Crystal & Space group & Case & Functional & Remark & Result \\
\hline
bixbyite In$_2$O$_3$ & - & zirconium-oxygen pair ($\mathrm{Zr_{In}}$–$\mathrm{O_{i}}$), charge -1, on the In site with 6 O at 2.13 to 2.23 Å, atom: In with 7 O at 2.14 to 2.58 Å, 2.1 Å from the defect & HSE06 ΔSCF on r2SCAN geometries & such values missed their lab check, which had only other elements & In 3d binding energy shift with respect to the corresponding site in the pristine bulk -0.57 eV; In 3d XPS chemical shift vs. the mean of all indium sites in the defect-free crystal -0.56 eV \\
a-In-Zn-O (cation ratio In:Zn = 5:1) & - & In atom (neighbours O at 2.09, 2.13, 2.18, 2.18 and 2.18 Å; H at 1.87 Å; nearest metal In at 3.13 Å; 1.87 Å from the defect) at an O vacancy with one H 3.7 Å away (charge -1; as H on metal; the missing O was bonded to 3 In; the metals nearest to the vacant site are In at 1.9 Å, In at 2.0 Å, In at 2.4 Å, In at 2.7 Å and Zn at 4.0 Å) & r2SCAN ΔSCF & not checked against measurements; a learned potential made the glass; the structure isn't a minimum in HSE06; it may ionize in a larger cell; metals trap two of the electrons, and in HSE06 such forms are almost never as stable as charge +1; without the cell's charged background, about 0.2 eV higher per unit of positive charge & In 3d core-level shift (CLS) from the mean In binding energy in the pristine film -0.62 eV \\
amorphous oxide with a metal composition of In:Ga:Zn = 2:1:1 & - & In atom (neighbours O at 2.14, 2.16, 2.16, 2.18 and 2.20 Å; H at 1.92 Å; nearest metal Zn at 2.86 Å; 1.92 Å from the defect) at an O vacancy holding one H (charge +1; as H on metal; the missing O was bonded to 3 In and 1 Zn; nearest metals In at 2.0 Å, Zn at 2.0 Å, In at 2.3 Å, In at 2.4 Å and Ga at 3.2 Å) & r2SCAN ΔSCF & not checked against measurements; a learned potential made the glass; without the cell's charged background, about 0.2 eV higher per unit of positive charge & In 3d core-level shift (CLS) from the mean In binding energy in the pristine film -0.27 eV \\
a-SiO$_2$/a-InGaZnO$_4$ stack (model 2) & - & In atom (bonded to 5 O at 1.99 to 2.39 Å; 4.2 Å from the defect's centre; 1.2 Å into the amorphous InGaZnO4 from the interface) at N on O's site with added H (charge +6; 0.2 Å into the amorphous InGaZnO4 from the interface) in a stack & HSE06 ΔSCF & atoms' shifts narrowly missed their lab check; one small model of the interface; includes a wider rearrangement of the stack; an unsure alignment & In 3d BE shift vs. the same atom without the defect 1.40 eV \\
amorphous oxide with a metal composition of In:Ga:Zn = 1:3:6 & - & In atom (with a share of the trapped electrons; neighbours O at 2.18, 2.18, 2.28 and 2.34 Å; nearest metal In at 3.16 Å; 2.04 Å from the defect) at an O vacancy (charge 0; the missing O was bonded to 3 In and 1 Zn; nearest metals In at 2.0 Å, Zn at 2.4 Å, In at 2.5 Å, In at 2.5 Å and In at 3.0 Å) & HSE06 ΔSCF on r2SCAN geometries & not checked against measurements; a learned potential made the glass; it may ionize in a larger cell & In 3d core-level shift (CLS) from the mean In binding energy in the pristine film -0.68 eV \\
cubic InP & F$\bar{4}$3m, no. 216 & beryllium-selenium pair ($\mathrm{Be_{In}}$–$\mathrm{Se_{P}}$), charge 0, atom: In with 3 P at 2.54 to 2.55 Å and 1 Se at 2.71 Å, 2.7 Å from the defect & PBEsol ΔSCF on r2SCAN geometries & such values missed their lab check, which had only other elements; one k-point can split like atoms by about 0.3 eV & In 3d core-level shift relative to the perfect crystal 0.24 eV \\
amorphous In-Ga-Zn oxide (In:Ga:Zn = 1:4:1) & - & In atom (neighbours O at 2.09, 2.10, 2.16, 2.17, 2.27 and 2.60 Å; nearest metal Zn at 3.08 Å), defect-free, quenched sample 4 & r2SCAN ΔSCF & not checked against measurements; a learned potential made the glass & In 3d core-level shift (CLS) from the mean In binding energy in the pristine film -0.08 eV \\
amorphous oxide with a metal composition of In:Ga:Zn = 3:1:2 & - & In atom (with a share of the trapped electrons; neighbours O at 2.09, 2.14 and 2.19 Å; nearest metal Ga at 3.04 Å; 4.76 Å from the defect) at an O vacancy holding one H (charge -1; as H on metal; the missing O was bonded to 1 In and 2 Zn; nearest metals Zn at 1.8 Å, Zn at 2.0 Å, In at 2.1 Å, In at 3.3 Å and Ga at 3.4 Å) & HSE06 ΔSCF on r2SCAN geometries & not checked against measurements; a learned potential made the glass; it may ionize in a larger cell; metals trap two of the electrons, and in HSE06 such forms are almost never as stable as charge +1; without the cell's charged background, about 0.2 eV higher per unit of positive charge & In 3d core-level shift (CLS) from the mean In binding energy in the pristine film -0.91 eV \\
all-amorphous HfO$_2$-on-InGa$_3$Zn$_2$O$_8$ stack & - & In atom (bonded to 6 O at 2.03 to 2.39 Å; 0.9 Å from the defect's centre; 2.3 Å into the amorphous InGa3Zn2O8 from the interface) at a Ga vacancy with added H (charge +1; spin moment 1 μB; 1.4 Å into the amorphous InGa3Zn2O8 from the interface) in a stack & r2SCAN ΔSCF on HSE06 geometries & atoms' shifts narrowly missed their lab check; one small model of the interface; the mean of any spin-split line; includes a wider rearrangement of the stack; atoms move off their sites; the passivant doesn't stay bonded at the defect & core-level shift (CLS) of In 3d from its mean binding energy inside the pristine (defect-free) amorphous InGa$_3$Zn$_2$O$_8$ 0.12 eV \\
a-In-Ga-O (cation ratio In:Ga = 3:1) & - & In atom (with a share of the trapped electrons; neighbours O at 2.07, 2.10, 2.11 and 2.54 Å; nearest metal Ga at 2.67 Å; 1.87 Å from the defect) at an O vacancy holding one H (charge -1; as H on metal; the missing O was bonded to 3 In and 1 Ga; nearest metals Ga at 1.7 Å, In at 1.9 Å, In at 2.4 Å, In at 2.5 Å and In at 3.6 Å) & LAK ΔSCF on r2SCAN geometries & not checked against measurements; a learned potential made the glass; it may ionize in a larger cell; metals trap two of the electrons, and in HSE06 such forms are almost never as stable as charge +1; without the cell's charged background, about 0.2 eV higher per unit of positive charge & In 3d core-level shift (CLS) from the mean In binding energy in the pristine film -0.47 eV \\
amorphous In-Ga-Zn oxide (In:Ga:Zn = 2:1:3) & - & In atom (neighbours O at 2.07, 2.14, 2.19 and 2.24 Å; H at 1.89 Å; nearest metal Zn at 2.99 Å; 1.89 Å from the defect) at an O vacancy holding two H (charge +2; as one H on metal and a hydroxyl; the missing O was bonded to 4 In; nearest metals In at 2.2 Å, In at 2.2 Å, In at 2.5 Å, Zn at 3.0 Å and In at 3.1 Å) & LAK ΔSCF on r2SCAN geometries & not checked against measurements; a learned potential made the glass; includes a lasting rearrangement of the glass; without the cell's charged background, about 0.2 eV higher per unit of positive charge & In 3d core-level shift (CLS) from the mean In binding energy in the pristine film 0.14 eV \\
all-amorphous HfO$_2$-on-In$_2$O$_3$ stack & - & In atom (bonded to 5 O at 2.17 to 2.27 Å and 1 N at 2.20 Å; bonded to the added N; 2.1 Å into the amorphous In2O3 from the interface) at an O vacancy with added N (charge -1; at the interface) in a stack & r2SCAN ΔSCF on HSE06 geometries & atoms' shifts narrowly missed their lab check; one small model of the interface & In 3d BE shift vs. the same atom without the defect -0.45 eV \\